DFT results

Q: What does r²SCAN give for Ni on Ag's site in Ag in Fm-3m?
A: The relaxation volume in a 216-site supercell is -7.4 Å3, the minimum interatomic distance between the defect atom and Ag is 2.84 Å and the Q_Bader(Ni), defect atom is 0.06 e.

Task: estimate the r2SCAN+rVV10 result for the reaction PH3(g) → PH2* + H* (dissociative adsorption) at the two atoms of one dimer (bare Ge and bare Ge) on clean Si(001)-2×1 with its outermost two layers replaced by Ge (2.36 nm² supercell).
Answer: r(P-Ge), bond formed, in the product geometry 2.34 Å and r(H-Ge), bond formed, in the product geometry 1.54 Å

Q: What does LDA give for ZrO2:Ba (Pca2₁, 3.12% cation-site substitution, 1.56% of O sites vacant for charge balance) ((001) epitaxial film, biaxial strain of +3%, alloy modelled by one Zr31BaO63 SQS, spatially uniform switching by oxygen transit through the metal planes, via Pbcm) (remark: the same calculation in r2SCAN+rVV10 missed its lab check; real films switch at far lower fields)?
A: The intrinsic coercive field from max. dE/dP along the path, forward switching is 13.4 MV/cm and the Ec,int from the path's maximum slope, backward direction is 13.4 MV/cm.

Q: What does r2SCAN+rVV10 give for bis(hexafluoroacetylacetonato)copper adsorbed on Cu (111), bare (surface cell area 1.48 nm²) (remark: a lower, reacted state exists; the adsorbed molecule has a nearly broken bond)?
A: The energy of molecular adsorption, with negative values meaning bound is -1.92 eV.

Task: estimate the r2SCAN + defect scattering theory result for Cu on Ru's site in RuSi in Pm-3m (remark: not checked against measurements).
Answer: Δρ0/c in the dilute limit 2.31 μΩ cm per at.%

Q: What does r²SCAN give for an interstitial Co atom in hexagonal MoC (molybdenum monocarbide) in P-6m2 (remark: not checked against measurements)?
A: The E_sol(Co) vs. bulk Co is 5.32 eV.

Q: What does r²SCAN give for an O atom (bonded to 1 In, 1 Ga and 1 Zn; 3.78 Å from the defect) at interstitial H (charge -1; as a hydroxyl; nearest metals Ga at 2.4 Å, In at 2.6 Å, Zn at 2.9 Å, Ga at 3.1 Å and Ga at 3.3 Å) in amorphous indium gallium zinc oxide with an atomic ratio of In:Ga:Zn = 1:1:2 (remark: such values missed their lab check; a learned potential made the glass; metals trap two of the electrons, and in HSE06 such forms are almost never as stable as charge +1; includes a lasting rearrangement of the glass)?
A: The ¹⁷O NMR quadrupolar coupling parameter C_Q is 4.53 MHz and the asymmetry ηQ of the quadrupole coupling tensor is 0.20.

Q: What does r²SCAN give for slip by [001] on (100) in IrAl in Pm-3m (remark: not checked against measurements)?
A: The γ_usf with in-plane atomic positions held fixed and relaxation along the plane normal is 1549 mJ/m², the position of the unstable stacking fault as a fraction of the slip vector (normal relaxation only) is 0.5 and the peak restoring shear stress from the GSFE curve, normal-only relaxation is 22.50 GPa.

Task: estimate the HSE06 on r2SCAN+rVV10 geometries result for wurtzite AlN with Zn on 16.7% of the cation sites and Hf on 16.7% of the cation sites ((0001) film at 0% biaxial strain, one quasi-random Al32Zn8Hf8N48 cell) (remark: this method missed its lab check).
Answer: theoretical energy gap (counting any defect levels) 3.20 eV

Task: estimate the r2SCAN-D4//ωB97X-D3(BJ) result for the reaction GaH3(g) + e⁻ → GaH2⁺(g) + H(g) + 2e⁻ (remark: not checked against measurements).
Answer: 0 K thermochemical limit for the reaction 10.47 eV

Task: estimate the r2SCAN+rVV10 result for the reaction HfCl4 → HfCl3* + Cl* (dissociative adsorption) on monolayer h-BN (1.35 nm² cell) (remark: the saddle may be that of another motion).
Answer: ΔE_ZPE for the forward barrier from the adsorbed state -0.01 eV and ZPE contribution to the barrier height measured from the separated reactants 0.00 eV

Q: What does PBE0-D3(BJ)/SMD//B3LYP-D4 with no outer waters and a literature proton hydration energy give for the loss of H⁺ from [MoCl(H2O)5]²⁺ to form [MoCl(OH)(H2O)4]⁺ in aqueous solution (remark: the same calculation in ωB97M-V/SMD missed its lab check; the method's mean absolute error on like measurements is 4.1 log units)?
A: The pKa value at 25 °C is 1.4.

Q: What does rev-vdW-DF2 give for Cl at a subsurface interstitial site of Al-terminated RuAl(100) (1.4 chlorine atoms per nm², in the most stable of the sites lying up to 2.15 Å under the surface) (remark: this method missed its lab check on pure metals; a host atom moved far off its site)?
A: The formation energy of absorbed chlorine from HCl(g) with ½ H2(g) as byproduct (negative means exothermic) is 4.75 eV and the energy referenced to chlorine adsorbed on the surface is 6.74 eV.

Task: estimate the r2SCAN-D4//ωB97X-D3(BJ) result for gaseous IrO⁻ (triplet, anion of: iridium monoxide) (remark: the singlet is spin-contaminated, so the true gap is probably about twice this).
Answer: ΔE_elec(singlet − triplet) 0.26 eV

Q: What does r²SCAN give for P at a Σ = 11 (332)[1-10] symmetric tilt GB in body-centred cubic Mo (one solute per 0.93 nm² of GB, occupying the Mo site that is most compressed) (remark: this method missed its lab check)?
A: The solute segregation energy, referenced to a substitutional site in bulk Mo (negative values favour segregation) is -0.81 eV.

Task: estimate the r2SCAN+rVV10 + SOC result for Cr_Mo + H adatom pair in a suspended 2H-MoS2 monolayer (remark: such values missed their lab check).
Answer: (1+/0) thermodynamic transition level above the valence band edge 0.27 eV, (1+/0) thermodynamic transition level below the conduction band edge 1.46 eV, ε(+1/0) − E_vac -5.85 eV, (0/1−) thermodynamic transition level above the valence band edge 1.60 eV, (0/1−) thermodynamic transition level below the conduction band edge 0.13 eV and ε(0/-1) − E_vac -4.52 eV

Q: What does harmonic transition-state theory on RPBE//rev-vdW-DF2 give for the reaction CH3CH2CH2* → CH3CH2CH* + H* on Al-terminated γ-TiAl(110)?
A: The log10(k1/s⁻¹), forward step, T = 200 °C is 0.7, the log10(k1/s⁻¹), forward step, T = 300 °C is 2.7, the log10(k1/s⁻¹), forward step, T = 400 °C is 4.1 and the log10 of the reverse rate constant in s⁻¹ at 300 °C, per site at unit coverages is 2.7.

Q: What does transition-state theory on r2SCAN+rVV10 give for the reaction MoO2Cl2 → MoOCl2* + O* at a full inhibitor layer of butanal (bound by butanal → C4H7O* + ½ H2; 4.0 per nm²) on W (110), bare (1.48 nm² slab cell, gas phase at 10 Pa) (remark: not checked against measurements; the inhibitors move aside, over an unknown barrier; the product can fall back, so it assumes a further step that takes 1 s; with estimated vibrations)?
A: The log10(r_net / s⁻¹) per site at 250 °C, competing reactions neglected is 4.2, the log10(r_net / s⁻¹) per site at 400 °C, competing reactions neglected is 1.6 and the log10(r_net / s⁻¹) per site at 550 °C, competing reactions neglected is -1.2.

Task: estimate the r²SCAN result for an interstitial H atom in GaN (gallium mononitride) (trigonal C_3v center, charge q = -1).
Answer: mean H–Ga distance (defect H to 3 Ga neighbours) 1.824 Å and total spin magnetic moment 0 μB

Q: What does rev-vdW-DF2 on r2SCAN+rVV10 geometries give for one Kr atom in reduced-density amorphous SiO2 (at the bottleneck of one simulation cell, within a ring of 8 Si and 8 O, centered 2.36 Å from the nearest atom of the unperturbed glass, shortest contact Kr···O 2.78 Å) (remark: not checked against measurements; the glass is a bond-switching model)?
A: The Ea for permeation (highest transition state on the easiest route through the glass vs. the free gas) is 1.07 eV and the energy barrier for diffusion along the easiest path through the glass (highest point minus lowest-energy site) is 1.30 eV.

Task: estimate the r2SCAN+rVV10 result for HfO2:Lu (Pca2₁, 6.25% cation-site substitution, 1.56% of O sites vacant for charge balance) (zero stress, one Hf30Lu2O63 SQS supercell, best unconstrained minimum-energy path found for switching 32 f.u.) (remark: not checked against measurements).
Answer: polarization switching barrier 53.7 meV per formula unit

Q: What does PBEsol on HSE06 geometries give for a defect pair of O-site N and the O vacancy in monoclinic gallium sesquioxide (charge +2, spin 1/2, on the O site with 4 Ga at a mean 2.01 Å and the O site with 3 Ga at a mean 1.87 Å, about C1 symmetry, nucleus: Ga with 4 O at 1.85 to 2.08 Å and 1 N at 1.93 Å, 1.93 Å from the atom with the most spin)?
A: The ⁶⁹Ga nuclear quadrupole coupling eQV_zz/h is 28.0 MHz and the site spin magnetisation (Voronoi-cell integration) is -0.001 electrons.

Task: estimate the GGA-PBEsol result for Hf0.5Zr0.5O2:Al (Pca2₁, 6.25% cation-site substitution, 1.56% of O sites vacant for charge balance) (ε_biax = 0%, (001) film, one Hf15Zr15Al2O63 SQS, monodomain, axes: 1 long, 3 along P (P = 0 in fluorite)) (remark: not checked against measurements).
Answer: elastic stiffness constant C11 314 GPa, elastic stiffness constant C22 374 GPa, elastic stiffness constant C33 379 GPa, elastic stiffness constant C23 128 GPa, elastic stiffness constant C13 96 GPa and elastic stiffness constant C12 126 GPa

Task: estimate the HISS + transition-state theory with r2SCAN prefactors result for an O vacancy in amorphous In-Ga-Zn oxide (In:Ga:Zn = 1:3:6) (154-atom sample no. 8) (remark: a learned potential made the glass; not checked against measurements).
Answer: log10 of the defect diffusion coefficient in cm²/s for charge state +2 at 100 °C -16.9, log10 of the defect diffusion coefficient in cm²/s for charge state +2 at 200 °C -13.6, log10 of the defect diffusion coefficient in cm²/s for charge state +2 at 300 °C -11.5 and log10 of the defect diffusion coefficient in cm²/s for charge state +2 at 400 °C -10.0